Simulation summary

SnSi7C2 (Cm, no. 8), +1.6% biaxial strain in the (001) plane, other dimensions held / MACE-MPA-0 (machine-learned potential) / energy relative to the unstrained structure 5.121 meV atom⁻¹ / mean in-plane stress σ_∥ (positive = tensile) 2.861 GPa
InGaP2 (P3m1, no. 156), -3% biaxial strain in the (0001) plane / GFN1-xTB (tight binding) / energy relative to the unstrained structure 20.14 meV atom⁻¹ / mean in-plane stress σ_∥ (positive = tensile) -4.605 GPa
CsRbK2Pt2Te4 (C2, no. 5), +1% biaxial strain in the (010) plane, other dimensions held / DFT (r2SCAN) / energy relative to the unstrained structure 1.599 meV atom⁻¹ / mean in-plane stress σ_∥ (positive = tensile) 0.714 GPa
Ti2W10Al3Cu (Fmm2, no. 42), +3% biaxial strain in the (001) plane / CHGNet 0.3.0 (machine-learned potential) / energy relative to the unstrained structure 34.47 meV atom⁻¹ / mean in-plane stress σ_∥ (positive = tensile) 11.12 GPa
CdZn4Se4Te (R3m, no. 160), +2% biaxial strain in the (0001) plane / DFT (PBEsol) / energy relative to the unstrained structure 5.885 meV atom⁻¹ / mean in-plane stress σ_∥ (positive = tensile) 2.000 GPa
HfTiS3Se (Cm, no. 8), +5.4% shear strain between [001] and [010] / rev-vdW-DF2 / energy relative to the unstrained structure 9.394 meV atom⁻¹ / stress in shear 2.803 GPa
Li4SiGeS6 (Cm), -1.5% biaxial strain in the (001) plane / PET-MAD-S 1.6 (machine-learned potential) / energy relative to the unstrained structure 2.120 meV atom⁻¹ / mean in-plane stress σ_∥ (positive = tensile) -1.194 GPa
Ga5Al2As5Sb2 (R3m, no. 160), +1.5% uniaxial strain along [0001] / DFT (PBEsol) / energy relative to the unstrained structure 1.887 meV atom⁻¹ / uniaxial stress (tension positive) 1.720 GPa